Calculated properties

| Formula | Case | Method | Remark | Result |
|---|---|---|---|---|
| Ir(100) + 6.8 I/nm² (adsorbed on the bare surface) | removal of one surface atom as Ir(g), cell area 1.18 nm² | r²SCAN+rVV10 | not checked against measurements; an upper bound | removal energy of the most easily removed site found, with surface species providing any ligands 7.91 eV |
| Si₃H₈* → SiH₃SiH₂* + SiH₃* on F-precovered, Si-terminated Mo₃Si(110) (14.8 F/nm²) | A = 1.35 nm² | RPBE//rev-vdW-DF2 | not checked against measurements; the surface itself rearranges; the layer rearranges into a lower form than its reference; it may split as it lands; the layer rearranges into a higher form than its reference, and a lower one may exist; the layer has a lower arrangement that the search missed; may include a further rebuilding of the surface | reaction energy E_rxn, non-interacting separate adsorbates 1.22 eV |